Calculated properties

Compound & Space group & Method & E$_{surf}$ [J/m²] & Work function Φ [eV] \\
\hline
tetragonal Be$_{2}$NaAs$_{2}$ & I4/mmm, tetragonal & r2SCAN+rVV10, for its lowest face & 0.43 & 2.47 \\